| compound | case | theory | remark | Arrhenius activation energy for molecular desorption (250 °C) [eV] | log10 k_des (k_des in s⁻¹) for desorption of the intact molecule at 150 °C | log10 k_des (k_des in s⁻¹) for desorption of the intact molecule at 250 °C | log10 k_des (k_des in s⁻¹) for desorption of the intact molecule at 350 °C |
|---|---|---|---|---|---|---|---|
| a-HfO2 with a surface OH coverage of 6.7 per nm² | (cyclopentadienyl)tris(dimethylamido)hafnium adsorbed on a full inhibitor layer of 1-hexyne (bound by BuCCH + OH* → C6H9* + H2O; 5.0 per nm²), 1.19 nm² cell | transition-state theory on ωB97M-V//r²SCAN+rVV10 | not checked against measurements; one patch of a glass that a learned potential made; with estimated vibrations | 0.85 | 9.0 | 11.0 | 12.3 |